crystal & space group & system & theory & remark & result \\
\hline
Ni2CoTiGe2 & P4mm & - & PBEsol+SOC & - & density of states within about 0.2 eV of the Fermi level 1.122 states/eV per atom; largest spin moment on one atom 1.087 μB; largest orbital moment on one atom, in size 0.111 μB \\
AgBaF6 & R-3m & - & DFT (PBEsol) & - & density of states within about 0.2 eV of the Fermi level 0.640 states/eV per atom \\
MgCoRuZr & F-43m & - & vdW-DF2 & - & density of states within about 0.2 eV of the Fermi level 0.745 states/eV per atom; mean Fermi velocity 3.908 10⁵ m/s \\
Ga2CdRh2La3 & Amm2 & same cell size and shape as La3Rh2InGa2 & DFT (r2SCAN) & - & density of states within about 0.2 eV of the Fermi level 0.826 states/eV per atom \\
Y3Hg2 & P4/mmm & at 6 GPa & OFR2 & - & density of states within about 0.2 eV of the Fermi level 1.108 states/eV per atom \\
Pd6Mg2B & Fm-3m & ε = +3% along [110], all other strain components zero & DFT (PBEsol) & - & density of states within about 0.2 eV of the Fermi level 0.370 states/eV per atom; energy relative to the unstrained cell 8.848 meV/atom; uniaxial stress, positive in tension 6.462 GPa \\
Pb4Fe4LaCa & P4/mmm & - & vdW-DF2 & - & density of states within about 0.2 eV of the Fermi level 0.796 states/eV per atom; spin polarisation near the Fermi level -24.16 %; largest spin moment on one atom 2.686 μB \\
PdNiZr4Ge2Si2 & Cm & - & DFT (PBEsol) & - & density of states within about 0.2 eV of the Fermi level 0.495 states/eV per atom \\
dihafnium nitride & I41/amd & - & SCAN+rVV10 & - & density of states within about 0.2 eV of the Fermi level 0.416 states/eV per atom \\
AuCu3-type Sn3Gd & - & - & DFT (r2SCAN) & not the ground state & density of states within about 0.2 eV of the Fermi level 0.567 states/eV per atom; mean Fermi velocity 7.125 10⁵ m/s; shear modulus (Hill average) 16.86 GPa; Young's modulus (Hill average) 46.42 GPa; elastic constant C11 72.53 GPa; elastic constant C12 57.95 GPa \\
Ga3CoSc4 & Pmm2 & - & DFT (PBEsol) & - & density of states within about 0.2 eV of the Fermi level 0.779 states/eV per atom \\
Zr2WAg & P4/mmm & - & N12 & - & density of states within about 0.2 eV of the Fermi level 0.914 states/eV per atom; mean Fermi velocity 3.642 10⁵ m/s \\